HSE06+TS (on r²SCAN+rVV10's structures) run on Sn3O4 in C2/m, scheme: MBD-FI, parts: layers finished: interlayer binding energy at the HSE06+TS level = 27.2 meV/Å^2
r²SCAN+rVV10 run on CrNb3Se8 in R3m, #160 finished: magnetic moment = 0.00 μ_B/atom